formula & symmetry & functional & remark & heat of formation [eV per atom] \\
\hline
LaCuCoP2 & I-4m2 & r2SCAN & doubtful: it relaxed to a cell whose proportions differ from the given one's by over 8% & -0.85 \\